- H loss from SiH$_{3}$Cl* to give SiH$_{2}$Cl* and H* on the Si-terminated (112) facet of tetragonal-phase MoSi$_{2}$ already carrying 12.1 O adatoms per nm², in-plane cell area 1.24 nm²: optB88-vdW//rev-vdW-DF2 (remark: not checked against measurements; the surface itself rearranges; the layer has a lower arrangement that the search missed; may include a further rebuilding of the surface) reaction energy E$_{rxn}$, non-interacting separate adsorbates -0.06 eV
- near-interface oxygen vacancy in a-SiO$_{2}$/a-InGaZnO$_{4}$, structural model 2, distance to interface 1 = 5.2 Å, in a-InGaZnO$_{4}$, nearest neighbors 1 × Ga, 1 × In, 2 × Zn: HSE06 (remark: one site in one model; this method missed its lab check) isotropic part of the 69Ga hyperfine tensor at the atom with the largest spin, charge state +1 1059.0 MHz
- clean W(110), surface W atom (bonded to H and 10 W, and to Si of the adsorbate; level with the adsorbate-free surface's top heavy atom; one of 3 alike) beside the adsorbed product of the step SiH4 → SiH3* + H*, 0.88 nm⁻² coverage: r²SCAN on r²SCAN+rVV10 geometries (remark: the product may have lower forms) ground-state Bader charge of W 0.13 e, QTAIM charge of W in the presence of the core hole, including the hole's charge -0.51 e, full span of initial-state W 4f7/2 XPS shifts within the set of like atoms (highest − lowest) 0.07 eV
- first transition state in the aqueous oxidation of the Si-Si bond of SiH2(OH)-Si(OH)3 (a cluster model of silicon) by HO2⁻, 3 further explicit waters, etchant at 1 mol/L, multistep oxidation; at this point: Si-O forms and H transfer: ωB97M-V/SMD//B3LYP-D4 Wiberg bond index (WBI) for the Si-Si bond to the departing group 0.87, IAO net charge q(Si) of the central atom 0.76 e, IAO partial charge of the leaving silicon atom 1.49 e, Si-O Wiberg bond order (forming bond) 0.15
- monoclinic hafnium oxide [No. 14], $\mathrm{O_{i}}$–$\mathrm{Si_{Hf}}$ pair, charge state -2, at the O site coordinated by 3 Hf at 2.04–2.14 Å: r2SCAN (remark: such values missed their lab check) initial-state O 1s core-level shift ΔE$_{B}$ with respect to the perfect crystal for the atom at 0.5 Å from the defect centre -0.70 eV, initial-state O 1s core-level shift ΔE$_{B}$ with respect to the perfect crystal for the atom at 2.2 Å from the defect centre 0.20 eV, initial-state O 1s core-level shift (CLS) in binding energy vs. pristine bulk, mean over 2 atoms 2.3 Å from the defect centre -0.32 eV, initial-state O 1s core-level shift ΔE$_{B}$ with respect to the perfect crystal for the atom at 2.5 Å from the defect centre -1.14 eV, initial-state O 1s core-level shift ΔE$_{B}$ with respect to the perfect crystal for the atom at 2.8 Å from the defect centre -0.43 eV, initial-state O 1s core-level shift ΔE$_{B}$ with respect to the perfect crystal for the atom at 3.2 Å from the defect centre -0.64 eV
- the reaction Si2H6* → 2 SiH3* on Mo(110) precovered with 7.1 F per nm², 1.12 nm² cell: RPBE//rev-vdW-DF2 (remark: the layer rearranges into a higher form than its reference, and a lower one may exist; further bonds break past the saddle) TS energy vs. gas-phase reactant -0.86 eV
- single missing O atom in a stack of amorphous SiO$_{2}$ between two TiN(001) electrodes with 1.7 further O atoms per nm², site coordinated to 2 Si and 1 Ti, 2.0 Å from the electrode's surface plane at interface 1, 8.6×10¹³ cm⁻²: LAK (remark: one site in one model) number of electrons transferred from the defect to the electrode (Bader) 0.04
- bond scission in CH$_{3}$NC* to give CH$_{3}$N* and C* on the C49-TiSi$_{2}$(021) slab terminated by Si atoms (bulk cell with a < c < b): harmonic transition-state theory on rev-vdW-DF2 (remark: this method missed its lab check on barriers) log10 k$_{f}$(200 °C) in s⁻¹ 5.3, log10 k$_{f}$(300 °C) in s⁻¹ 6.7, log10 k$_{f}$(400 °C) in s⁻¹ 7.7, log10 k$_{b}$ (s⁻¹ per site, unit coverages) at 300 °C -3.5
- coincidence interface of Al-terminated θ-CuAl2(001) with two sheets of graphene, commensurate 3:20 surface cells, θ = 15°, ε(graphene) = 3.5%, -0.4%: rev-vdW-DF2 (remark: not checked against measurements; an idealized interface; the partner is strained, as a thick film wouldn't be; a lower structure may exist) work of separation for cohesive failure in the CuAl$_{2}$, leaving its interfacial layer bonded to the other side 2.13 J m⁻²
- gaseous GeH(NH2)3, name: triaminogermane: B2GP-PLYP-D3(BJ)//ωB97X-D3(BJ) (remark: not checked against measurements) vertical ionization energy 9.17 eV, IE_ad 8.56 eV
- surface reaction Al(CH$_{3}$)$_{3}$(a) → Al(CH$_{3}$)$_{2}$(a) + CH$_{3}$(a) on Al-terminated θ-CuAl$_{2}$(001) prefunctionalized with 2.2 acac groups/nm², 1.83 nm² cell, acac: acetylacetonate: harmonic transition-state theory on optB88-vdW//rev-vdW-DF2 (remark: the same calculation in rev-vdW-DF2 missed its lab check on clean surfaces' barriers; the surface itself rearranges; the layer rearranges into a higher form than its reference, and a lower one may exist; the layer has a lower arrangement that the search missed; the barrier may be too low, as DFT didn't follow the whole path; getting through the layer probably has a higher barrier) log10 k$_{b}$ (s⁻¹ per site, unit coverages) at 300 °C -3.3
- hexagonal magnesium (Mg) [No. 194], (10-12) coherent twin boundary: RPBE on r²SCAN geometries (remark: not checked against measurements) planar fault energy 120 mJ/m²
- free-standing (10-11) film of 4 cation layers cut from hexagonal (P-3m1) La2O3, pristine surface, indexed using lattice parameters 3.9, 3.9 and 6.1 Å: r²SCAN on r²SCAN+rVV10 geometries (remark: not checked against measurements) surface formation energy (mean of both faces) 1.31 J m⁻², energy relative to the bulk hexagonal (P-3m1) phase 558.4 meV per cation, magnitude of the vacuum-level offset between the two faces 0.01 eV
- wurtzite Al0.67Sc0.33N with Ca on 8.33% of the cation sites and Hf on 8.33% of the cation sites, stress-free, one quasi-random Al24Sc16Hf4Ca4N48 cell, single domain: r²SCAN+rVV10 (remark: not checked against measurements) piezoelectric coefficient e$_{31}$ -0.77 C/m2, piezoelectric coefficient e$_{15}$ -0.20 C/m2, effective piezoelectric stress coefficient e$_{31}$,f of a clamped film -3.64 C/m2
- Si(OEt)4 adsorbed on α-cristobalite SiO2(101) with 4.9 single silanols per nm², associative (non-dissociative) adsorption at 0.61 nm⁻²: rev-vdW-DF2//r²SCAN+rVV10 (remark: the same calculation in r2SCAN+rVV10 missed its lab check) E$_{slab}$+ads − E$_{slab}$ − E$_{ads}$,free -1.23 eV
- amorphous InGaZnO$_{4}$ (a-InGaZnO$_{4}$), Zn atom (neighbours O at 1.99, 1.99 and 2.00 Å; H at 1.59 Å; nearest metal Zn at 2.69 Å; 1.59 Å from the defect) at an O vacancy holding two H (charge 0; as two H on metals; the missing O was bonded to 1 Ga and 3 Zn; nearest metals Zn at 1.7 Å, Zn at 1.9 Å, Zn at 2.5 Å, Ga at 3.1 Å and In at 3.4 Å): HSE06 on r²SCAN geometries (remark: such values missed their lab check; a learned potential made the glass) C_Q (e²qQ/h) of ⁶⁷Zn -20.7 MHz, EFG asymmetry parameter η 0.25
- interstitial H near the interface of Si4O5N2 on Si(001), 0.4 Å into the Si from interface 2, bonded to 1 Si at charge +1, bonded to 1 Si at charge -1: HSE06 (remark: one site in one model; this method missed its lab check) Fermi energy relative to the Si VBM at which charge states +1 and 0 are equally stable 0.89 eV, trap depth below the Si conduction band, +1/0 transition 0.24 eV, ε(+1/0) − E$_{VBM}$, a-Si$_{4}$O$_{5}$N$_{2}$ 3.10 eV, E$_{C}$ − E$_{t}$ (+1/0, a-Si$_{4}$O$_{5}$N$_{2}$) 2.91 eV, Fermi energy relative to the Si VBM at which charge states 0 and -1 are equally stable 1.03 eV, trap depth below the Si conduction band, 0/-1 transition 0.10 eV
- O vacancy near the interface of SiO$_{2}$ on Si-strained Si$_{0.75}$Ge$_{0.25}$(001), 0.9 Å into the Si0.75Ge0.25 from interface 1, total charge 0, reaction: Si-Si + H2O → Si-OH + H-Si: r2SCAN (remark: one path at one site in one model; not checked against measurements) E$_{IS}$ relative to neutral site + H$_{2}$O(g) -0.24 eV, energy at the top of the minimum-energy path relative to the unreacted neutral site and isolated H$_{2}$O 0.73 eV, energy change from the isolated neutral site and gaseous H$_{2}$O to the final state -0.90 eV
- 3C-silicon carbide [No. 216], $\mathrm{Ni_{Si}}$, net spin moment: 1 μB for charge +1, 2 μB for charge 0: HSE06 (0/1+) defect level above the top of the valence band 0.50 eV, (0/1+) defect level below the bottom of the conduction band 1.73 eV
- gaseous Rh(cod), name: (1,5-cyclooctadiene)rhodium: B2GP-PLYP-D3(BJ)//ωB97X-D3(BJ) (remark: not checked against measurements; a ground state's spin is unsure) EA_ad 0.30 eV, vertical photodetachment energy of the anion 0.58 eV
- H_i near the a-Al$_{2}$O$_{3}$/a-InGa$_{3}$Zn$_{2}$O$_{8}$ interface, distance to interface 1 = 0.6 Å, in a-InGa$_{3}$Zn$_{2}$O$_{8}$, CN(O) = 1 at q = +1, CN(Zn) = 1 at q = -1: r2SCAN (remark: one site in one model; a metastable level in HSE06; the glass itself may hold the carrier; the same calculation in HSE06 missed its lab check) ε(0/-1) − E$_{VBM}$, a-InGa$_{3}$Zn$_{2}$O$_{8}$ 0.86 eV
- the gas-phase dissociation SiMeCl2⁻ → SiCl2 + CH3⁻: ωB97M-V//ωB97X-D3(BJ) (remark: not checked against measurements) 0 K dissociation energy 4.14 eV
- tetragonal ZrO$_{2}$:Ce (P42/nmc, Ce at 6.25% of cations), epitaxial constraint: polar phase (001), biaxial strain +1%, orientation of lowest energy for this phase, 1 SQS, Zr$_{30}$Ce$_{2}$O$_{64}$: PBEsol (remark: not checked against measurements) mean optical dielectric constant 5.68
- H + Os system (two neutral atoms in free space), state: lowest found, energy reference: free atoms: scalar-relativistic LDA (remark: not checked against measurements; lacks spin-orbit coupling, which matters here) interatomic potential at 0.45 Å 178.6 eV, interatomic potential at 0.5 Å 130.5 eV, interatomic potential at 0.6 Å 71.68 eV, interatomic potential at 0.7 Å 40.15 eV, interatomic potential at 0.8 Å 22.30 eV, interatomic potential at 0.9 Å 11.74 eV